Q: What does r2SCAN+rVV10 give for the etch step (*Ge)3GeCl + HCl(g) → (*Ge)2GeCl2 + *GeH (HCl breaking the Ge-Ge back bond) on (111)-oriented germanium in which every top surface atom carries one H atom (cell area 1.25 nm²)?
A: The Ge-Cl distance at the transition state (a bond that the reaction forms) is 3.05 Å, the Ge-H distance at the transition state (a bond that the reaction forms) is 1.76 Å, the Cl-H distance at the transition state (a bond that the reaction breaks) is 2.04 Å, the Ge-Ge distance at the transition state (a bond that the reaction breaks) is 2.96 Å and the lower bound on the transition state's imaginary frequency is 393 cm-1.